First-principles data

* Cd6MgZnS6Se2 in Fmm2: DFT-PBEsol calculated minimum direct energy gap 1.071 eV